| formula | symmetry | system | functional | lowest ω_opt(Γ) (< 0 if imaginary) [cm⁻¹] |
|---|---|---|---|---|
| Ba2AgCu2 | R-3m | - | PBEsol | 30.78 |
| HgCd2Zn3Te6 | P3m1, #156 | - | PBEsol | 17.69 |
| TaGa | Cmcm, #63 | - | HSE06 | 74.62 |
| Y3LiAl2 | P4/mmm, #123 | on the lattice of Sc3LiAl2 | PET-MAD-S 1.6 (machine-learned potential) | 95.83 |